First-principles data

We ran r2SCAN ΔSCF on a W-for-Mo substitution paired with a S-site vacancy in 2H-MoS2 (2H polytype, at the measured lattice, charge 0, atom: Mo with 5 S at 2.37 to 2.39 Å and 1 W at 3.06 Å, 2.4 Å from the defect) (remark: such values missed their lab check, which had only other elements) and found that its core-level Mo 3d binding-energy shift (relative to the perfect crystal) is -0.14 eV, its initial-state part of the Mo 3d shift (relative to the perfect crystal) is -0.04 eV and its final-state (screening) part of the Mo 3d shift (relative to the perfect crystal) is -0.10 eV.